DFT results

Within PET-MAD-S 1.6+D3(BJ) (machine-learned potential), CsKRb3F5 (space group Cm) is found to have a volume per atom of 22 Å³ per atom.